DFT results

MgMnS2 [R3m] / PBEsol (remark: not the ground state) / crystal density 2.728 g/cm³ / average nearest-neighbor distance ⟨d<sub>NN</sub>⟩ 2.397 Å / lattice constant a 3.968 Å / lattice parameter c 19.19 Å / mean bond length between the Mg site and its 4 nearest neighbours 2.438 Å
rock-salt BaTe [Fm-3m], uniaxial strain ε = +1.2% along [001] / PBEsol / crystal density 5.195 g/cm³ / average nearest-neighbor distance ⟨d<sub>NN</sub>⟩ 3.470 Å / shortest Te–neighbor distance in the first coordination shell 3.470 Å / largest Te–ligand distance in the first coordination shell 3.516 Å / average lateral strain -0.122 % [lab value: unstrained BaTe (Fm-3m): density = 5.13 g/cm³ (298 K)]
cubic Ba<sub>2</sub>SnTiO<sub>6</sub> [Fm-3m], (001) biaxial strain, ε = +1% / PBE / crystal density 6.393 g/cm³ / average nearest-neighbor distance ⟨d<sub>NN</sub>⟩ 2.191 Å / shortest Ti–neighbor distance in the first coordination shell 1.980 Å / largest Ti–ligand distance in the first coordination shell 2.017 Å / strain component in the direction normal to (001) -0.673 %
ZrWN2 [P-6m2] / PBEsol / crystal density 11.53 g/cm³ / average nearest-neighbor distance ⟨d<sub>NN</sub>⟩ 2.192 Å / lattice constant a 2.927 Å / lattice parameter c 5.883 Å / mean bond length between the Zr site and its 6 nearest neighbours 2.346 Å
Ge2VAsS5 [P3m1] / rVV10 / crystal density 3.968 g/cm³ / average nearest-neighbor distance ⟨d<sub>NN</sub>⟩ 2.557 Å / lattice constant a 3.726 Å / lattice parameter c 15.02 Å / mean bond length between the As site and its 6 nearest neighbours 2.675 Å
Ag [Fm-3m] / PBE / crystal density 10.05 g/cm³ / average nearest-neighbor distance ⟨d<sub>NN</sub>⟩ 2.932 Å / lattice constant a 4.146 Å / mean bond length between the Ag site and its 12 nearest neighbours 2.932 Å [lab value: density = 10.5 g/cm³ (pure), a = 4.08 Å (cubic, 300 K)]
orthorhombic Co<sub>2</sub>TaO<sub>4</sub> [Imma] / PBE / crystal density 7.512 g/cm³ / average nearest-neighbor distance ⟨d<sub>NN</sub>⟩ 1.995 Å / lattice constant a 5.951 Å / cell length b 6.147 Å / lattice parameter c 8.769 Å / mean bond length between the Ta site and its 6 nearest neighbours 2.041 Å
orthorhombic Hf<sub>3</sub>TiO<sub>8</sub> [Cmmm] / LDA / crystal density 8.592 g/cm³ / average nearest-neighbor distance ⟨d<sub>NN</sub>⟩ 1.991 Å